crystal; space group; case; theory; remark; result
Ga2N3Sc; Cm; -; DFT (PBEsol); doubtful; direction-averaged hole mass m_h (harmonic mean) 0.870 m_e
ordered Mg0.2Zn0.8S0.8Se0.2; R3m; +4.5% uniaxial strain along [0001]; DFT (PBEsol); doubtful: the cell isn't fully relaxed; "direction-averaged hole mass m_h (harmonic mean) 0.489 m_e; strain-induced change in total energy 14.40 meV/atom; uniaxial stress (+ tensile, − compressive) 4.925 GPa"